First-principles data

Q: What does r2SCAN on r2SCAN+rVV10 geometries give for an m-ZrO2 (-111) slab in vacuum (P21/c, 6 cation layers) (bare, doped with 1 Ge for Zr per 44 Å² cell, dopants in the middle layers) (remark: not checked against measurements)?
A: The solution energy (taking up rutile GeO2 and giving off monoclinic ZrO2) is 1.116 eV per Ge and the magnitude of the change on doping in the vacuum-level step is 0.00 eV.